Calculated properties

Q: What does r2SCAN give for Na$_7$Li$_2$Ca$_3$O$_4$ (P$\bar{3}$m1, trigonal)?
A: The mean atomic volume is 21.4 A^3/atom.

Task: estimate the r²SCAN+rVV10 result for RbZnAs (P4/nmm).
Answer: mean atomic volume 25.5 A^3/atom

Q: What does PBEsol give for HoRu2P2 (I4/mmm)?
A: The isochoric thermal pressure coefficient γ$_V$ at room temperature calculated with PBEsol is 4.48 MPa/K.

Task: estimate the r2SCAN result for Ca3Sc2Ti3O12 (Ia-3d).
Answer: electronic part of the relative permittivity at the r²SCAN level 3.93

Task: estimate the vdW-DF3-opt2 result for α-SnSe (Pnma, orthorhombic).
Answer: formation energy per atom -0.47 eV per atom
When it is measured, the formation enthalpy is -92 kJ/mol, or -0.477 eV/atom (298 K).

Task: estimate the HSE06 with spin-orbit coupling result for K3NaSr4Bi4 (P-3m1).
Answer: signed inversion gap at the HSE06 level (positive if normal, negative if inverted) -0.21 eV

Task: estimate the rev-vdW-DF2 result for CaPb$_2$Br$_6$ (P312, trigonal).
Answer: net magnetic moment μ 0.00 μB per atom

Q: What does a learned potential, harmonic, on a structure that the potential relaxed and DFT didn't give for Tl$_2$AgCuS$_2$ (Pccm, orthorhombic) (element: Cu)?
A: The minimum optical mode frequency at Γ from a machine-learning force field (MLFF, imaginary modes negative) is 36 cm-1, the maximum phonon frequency at Γ from a machine-learned interatomic potential (no NAC) is 256 cm-1, the lowest phonon frequency at cell-doubling wavevectors from a machine-learning potential (negative if imaginary) is 14 cm-1, the frequency of the most unstable phonon mode with a machine-learned interatomic potential (negative, or 0 if all modes are stable) is 0 cm-1, the phonon ω$_{max}$ (MLIP) is 256 cm-1 and the average vibrational frequency calculated with a machine-learned force field is 106 cm-1.